amorphous multicomponent oxide with In, Ga and Zn cations in a mole ratio of 2:1:1, Ga atom (bonded to 4 O; 2.95 Å from the defect) at interstitial H (charge -1; as H on metal; nearest metals In at 1.8 Å, Zn at 2.0 Å, In at 2.8 Å, In at 2.9 Å and Ga at 2.9 Å)
functional: LAK on r²SCAN geometries
remark: such values missed their lab check; a learned potential made the glass; usually not the lowest form at this charge
⁷¹Ga quadrupolar coupling constant C_Q: 22.7 MHz

amorphous InGaZnO4, Ga atom (bonded to 4 O; 3.75 Å from the defect) at an O vacancy (charge +2; the missing O was bonded to 2 In, 1 Ga and 1 Zn; nearest metals Zn at 2.5 Å, In at 2.5 Å, Ga at 2.7 Å, In at 2.8 Å and Zn at 3.1 Å)
functional: DFT-r2SCAN
remark: such values missed their lab check; a learned potential made the glass
⁷¹Ga quadrupolar coupling constant C_Q: -19.2 MHz
quadrupolar asymmetry: 0.38

amorphous gallium zinc oxide with an atomic Ga:Zn ratio of 5:1, Ga atom (neighbours O at 1.83, 1.84, 1.85 and 1.86 Å; nearest metal Ga at 3.05 Å; 2.5 Å from the defect) at interstitial H (charge +1; as a hydroxyl; nearest metals Ga at 2.3 Å, Ga at 2.4 Å, Ga at 2.5 Å, Ga at 2.5 Å and Ga at 3.1 Å)
functional: HSE06 on r²SCAN geometries
remark: such values missed their lab check; a learned potential made the glass
⁷¹Ga quadrupolar coupling constant C_Q: 20.9 MHz
quadrupolar asymmetry: 0.33

amorphous Ga2O3, Ga atom (bonded to 5 O at 1.87 to 2.12 Å), defect-free, quenched sample 2
functional: DFT-r2SCAN
remark: such values missed their lab check; a learned potential made the glass
⁷¹Ga quadrupolar coupling constant C_Q: -18.2 MHz
quadrupolar asymmetry: 0.53

amorphous In-Ga oxide (In:Ga = 1:2), Ga atom (with a share of the trapped electrons; neighbours O at 1.87, 1.89 and 1.93 Å; nearest metal In at 2.69 Å; 4.56 Å from the defect) at interstitial H (charge -1; as a hydroxyl; nearest metals Ga at 2.5 Å, In at 2.6 Å, Ga at 2.6 Å, In at 2.8 Å and Ga at 2.9 Å)
functional: HSE06 on r²SCAN geometries
remark: such values missed their lab check; a learned potential made the glass; metals trap two of the electrons, and in HSE06 such forms are almost never as stable as charge +1; includes a lasting rearrangement of the glass
⁷¹Ga quadrupolar coupling constant C_Q: 13.5 MHz
quadrupolar asymmetry: 0.68

amorphous indium gallium oxide with an atomic In:Ga ratio of 2:1, Ga atom (bonded to 4 O; 2.93 Å from the defect) at an O vacancy holding two H (charge +2; as one H on metal and a hydroxyl; the missing O was bonded to 3 In and 1 Ga; nearest metals In at 2.1 Å, Ga at 2.1 Å, In at 2.4 Å, In at 2.6 Å and In at 3.3 Å)
functional: HSE06 on r²SCAN geometries
remark: such values missed their lab check; a learned potential made the glass
⁷¹Ga quadrupolar coupling constant C_Q: 17.8 MHz

amorphous In-Ga-Zn oxide (In:Ga:Zn = 2:1:3), Ga atom (bonded to 4 O; 3.57 Å from the defect) at interstitial H (charge -1; as a hydroxyl; nearest metals Zn at 2.4 Å, Zn at 2.5 Å, In at 2.6 Å, In at 2.6 Å and In at 2.7 Å)
functional: LAK on r²SCAN geometries
remark: such values missed their lab check; a learned potential made the glass; metals trap two of the electrons, and in HSE06 such forms are almost never as stable as charge +1; includes a lasting rearrangement of the glass; the sign means little, as η is near 1
⁷¹Ga quadrupolar coupling constant C_Q: 16.8 MHz

amorphous In-Ga-Zn oxide (In:Ga:Zn = 4:1:1), Ga atom (bonded to 5 O at 1.83 to 2.08 Å), defect-free, quenched sample 3
functional: HSE06 on r²SCAN geometries
remark: such values missed their lab check; a learned potential made the glass
⁷¹Ga quadrupolar coupling constant C_Q: 13.5 MHz

amorphous multicomponent oxide with In, Ga and Zn cations in a mole ratio of 1:2:1, Ga atom (with a share of the trapped electrons; neighbours O at 1.88, 1.90 and 1.94 Å; nearest metal Ga at 2.52 Å; 1.66 Å from the defect) at an O vacancy (charge 0; the missing O was bonded to 3 Ga; nearest metals Ga at 1.5 Å, Ga at 1.7 Å, Ga at 2.6 Å, Ga at 3.4 Å and Zn at 3.4 Å)
functional: DFT-r2SCAN
remark: such values missed their lab check; a learned potential made the glass
⁷¹Ga quadrupolar coupling constant C_Q: -21.2 MHz
quadrupolar asymmetry: 0.66

amorphous multicomponent oxide with In, Ga and Zn cations in a mole ratio of 2:3:1, Ga atom (bonded to 5 O at 1.89 to 2.03 Å), defect-free, quenched sample 2
functional: DFT-r2SCAN
remark: such values missed their lab check; a learned potential made the glass; the sign means little, as η is near 1
⁷¹Ga quadrupolar coupling constant C_Q: 13.2 MHz
quadrupolar asymmetry: 0.97

amorphous multicomponent oxide with In, Ga and Zn cations in a mole ratio of 1:3:2, Ga atom (bonded to 4 O; 3.81 Å from the defect) at an O vacancy (charge +2; the missing O was bonded to 1 In and 2 Ga; nearest metals Ga at 2.3 Å, In at 2.3 Å, Ga at 2.8 Å, Ga at 3.2 Å and Ga at 3.2 Å)
functional: DFT-r2SCAN
remark: such values missed their lab check; a learned potential made the glass; the sign means little, as η is near 1
⁷¹Ga quadrupolar coupling constant C_Q: 18.0 MHz
quadrupolar asymmetry: 0.97

amorphous multicomponent oxide with In, Ga and Zn cations in a mole ratio of 2:2:1, Ga atom (bonded to 4 O; 3.75 Å from the defect) at interstitial H (charge +1; as a hydroxyl; nearest metals Ga at 2.2 Å, Ga at 2.5 Å, Ga at 2.7 Å, In at 2.8 Å and Ga at 3.3 Å)
functional: HSE06 on r²SCAN geometries
remark: such values missed their lab check; a learned potential made the glass
⁷¹Ga quadrupolar coupling constant C_Q: -13.8 MHz

amorphous multicomponent oxide with In, Ga and Zn cations in a mole ratio of 1:1:2, Ga atom (bonded to 4 O at 1.79 to 1.87 Å), defect-free, quenched sample 6
functional: LAK on r²SCAN geometries
remark: such values missed their lab check; a learned potential made the glass
⁷¹Ga quadrupolar coupling constant C_Q: -16.9 MHz

amorphous Ga-Zn oxide (Ga:Zn = 1:1), Ga atom (bonded to 4 O; 3.48 Å from the defect) at interstitial H (charge +1; as a hydroxyl; nearest metals Zn at 2.3 Å, Zn at 2.4 Å, Zn at 2.5 Å, Zn at 2.8 Å and Zn at 3.2 Å)
functional: DFT-r2SCAN
remark: such values missed their lab check; a learned potential made the glass
⁷¹Ga quadrupolar coupling constant C_Q: -7.4 MHz
quadrupolar asymmetry: 0.83

amorphous multicomponent oxide with In, Ga and Zn cations in a mole ratio of 1:3:6, Ga atom (bonded to 4 O; 3.61 Å from the defect) at interstitial H (charge -1; as H on metal; nearest metals Zn at 1.6 Å, Zn at 1.7 Å, Zn at 2.7 Å, Zn at 3.0 Å and Zn at 3.0 Å)
functional: HSE06 on r²SCAN geometries
remark: such values missed their lab check; a learned potential made the glass; usually not the lowest form at this charge
⁷¹Ga quadrupolar coupling constant C_Q: -19.5 MHz